Na2LiVCl6 (R3) was studied in hybrid DFT (HSE06), where its largest sphere-integrated V moment magnitude equals 1.76 μ_B. orthorhombic LiLuMnO₃ (No. 63) was studied in hybrid DFT (HSE06), where its largest sphere-integrated Mn moment magnitude equals 3.76 μ_B.